GW (G₀W₀@HSE06) gives Ag3BiCd2O6 [C2/m] a theoretical band gap of 1.56 eV.

r²SCAN+U predicts that SmVO3 [P21/c] has an electron density of states mass of 5.9 m_e, an effective density of conduction states at 300 K of 3.6e+20 per cm³, a distance to the next conduction band of its spin of 0.06 eV, a hole mass of 8.4 m_e, a hole density of states mass of 15 m_e and an effective density of valence states at 300 K of 1.4e+21 per cm³.